Simulation summary

Within r2SCAN+rVV10, Ca2CdCl6 [C2/m] is found to have an electric field gradient V$_{zz}$ at Ca of 1.25 ×10²¹ V/m², an asymmetry parameter of the electric field gradient at Ca of 0.10, a magnitude of the Ca quadrupole coupling constant of 1.24 MHz, a highest-frequency Ca NQR line of 0.265 MHz, an electric field gradient V$_{zz}$ at Cd of 3.12 ×10²¹ V/m² and an asymmetry parameter of the electric field gradient at Cd of 0.16.